Simulation summary

BaHfAl4 (F-43m) by DFT (PBE) -> volume 21.2 A^3/atom
GeSe, sheet, +1.5% biaxial strain in its plane by DFT (PBE) -> VBM depth below vacuum 5.09 eV
ordered In2S0.5Se2.5, 2D sheet by rVV10 -> VBM depth below vacuum 6.20 eV
NbMo (Pm-3m) by DFT (LDA) -> volume 16.1 A^3/atom
Ba2SnTiO6 (Amm2), +1% uniaxial strain along [001] by DFT (r2SCAN) (remark: doubtful) -> m_h* (harmonic average over directions) 1.180 m₀
Al2NP (P-6m2) by vdW-DF-cx -> average electron effective mass 0.15 m₀
Ti5SnP6 (C2/m) by SevenNet-0 (machine-learned potential) -> volume 16.4 A^3/atom
MgSnO2 (P4mm) by PBE+D3(BJ) -> average electron effective mass 0.50 m₀
LiFeSiO4 (Pnma) by PBE+U -> net spin moment 0.00 μB/atom
chalcopyrite CdGeAs2, (001) plane strained biaxially by +0.75% by MACE-MPA-0 (machine-learned potential) -> volume 26.4 A^3/atom
Lu4Y2O9 (R3) by MACE-MPA-0 (machine-learned potential) -> minimum optical phonon frequency ω_min at the Γ point (imaginary modes negative) 89.61 cm-1
ReW2S3Se3, 2D sheet by DFT (r2SCAN) -> average DOS within approximately ±0.2 eV of the Fermi level 0.712 states/eV per atom
GeSi7 (P-43m), -1.2% biaxial strain in the (001) plane by DFT (LDA) -> volume 19.8 A^3/atom
Zr2Nb3N5 (R-3m) by PET-OMAD-S (machine-learned potential) -> G_VRH 126.4 GPa, E_Hill 326.9 GPa, single-crystal elastic constant C11 420.1 GPa, single-crystal elastic constant C12 143.2 GPa, single-crystal elastic constant C13 220.6 GPa, single-crystal elastic constant C33 358.1 GPa
MoMn2Si (Fm-3m) by DFT (PBEsol) -> volume 11.7 A^3/atom
Si6O (P-31c) by DFT (PBEsol) -> volume 13.0 A^3/atom
Ba4Co6MoO16 (Fmm2) by DFT (r2SCAN) -> largest single-site spin moment (m_max) 2.860 Bohr magnetons
Mg2Ti3O8 (P6_3mc), +1.5% [0001] uniaxial strain, lateral dimensions fixed by rigid-ion Morse (force field) -> strain energy 1.323 meV/atom, uniaxial stress (tension positive) 2.493 GPa
Ta2MoS6, 2D sheet by DFT (PBEsol) -> VBM depth below vacuum 5.90 eV
CoAg (Amm2) by DFT (LDA) -> average DOS within approximately ±0.4 eV of the Fermi level 1.272 states/eV per atom, degree of spin polarisation around E_F -73.80 %, largest single-site spin moment (m_max) 1.722 Bohr magnetons
Li2Mn3TaO8 (C2/m) by PET-OMat-S (machine-learned potential) -> minimum optical phonon frequency ω_min at the Γ point (imaginary modes negative) -182.5 cm-1
simple cubic Si, (111) plane strained biaxially by -2% by PET-OMAD-S (machine-learned potential) -> strain energy 3.178 meV/atom, mean in-plane normal stress in the tension-positive convention -1.581 GPa
Ni3GaBi (P-6m2) by MACE-MPA-0 (machine-learned potential) -> ΔH_f 0.05 eV atom⁻¹
FeCoPtNi (Pmmm), (001) plane strained biaxially by -0.8% by SCAN -> average DOS within approximately ±0.2 eV of the Fermi level 0.439 states/eV per atom, ⟨v_F⟩ 4.948 10⁵ m/s, degree of spin polarisation around E_F -28.07 %, largest single-site spin moment (m_max) 3.201 Bohr magnetons
TiSiC2 (P3m1), (0001) plane strained biaxially by +1.2% by DFT (PBE) -> m_h* (harmonic average over directions) 0.386 m₀, strain energy 3.106 meV/atom, mean in-plane normal stress in the tension-positive convention 3.542 GPa
KNaH4N2 (Pm), at 4.5 GPa by mBJ -> calculated minimum direct band gap 4.880 eV
Al5BN6 (R3) by DFT (PBEsol) -> lattice parameter a 5.244 Å, length of lattice vector c 14.52 Å, volumetric mass density 3.310 g cm⁻³, mean distance to the closest neighbouring atom 1.760 Å, shortest Al–neighbor distance in the first coordination shell 1.828 Å, d_max from Al to its first coordination shell 1.941 Å
Cu2CrSnS4 (I-42m) by DFT (PBEsol) -> average DOS within approximately ±0.2 eV of the Fermi level 0.393 states/eV per atom, degree of spin polarisation around E_F 72.51 %, largest single-site spin moment (m_max) 2.155 Bohr magnetons
MgCdHg3S5 (Imm2) by PET-OMat-S (machine-learned potential) -> G_VRH 17.14 GPa, E_Hill 46.25 GPa, ν_H 0.349, polycrystalline longitudinal sound velocity 3.590 km s⁻¹, S-wave velocity of the polycrystalline material 1.727 km s⁻¹, Θ_D (elastic) 195.2 K
ordered Zr0.2Hf0.8N (I4/m) by DFT (PBE) (remark: doubtful) -> average DOS within approximately ±0.2 eV of the Fermi level 0.308 states/eV per atom
ordered Hf0.5Zr0.5O2 (I4_1/a) by DFT (PBEsol) -> lattice parameter a 5.048 Å, length of lattice vector c 10.31 Å, volumetric mass density 8.438 g cm⁻³, mean distance to the closest neighbouring atom 2.060 Å, shortest Hf–neighbor distance in the first coordination shell 2.056 Å, d_max from Hf to its first coordination shell 2.056 Å
Sr2ZrHfO6 (P4/mmm) by DFT (PBE) -> calculated minimum direct band gap 3.755 eV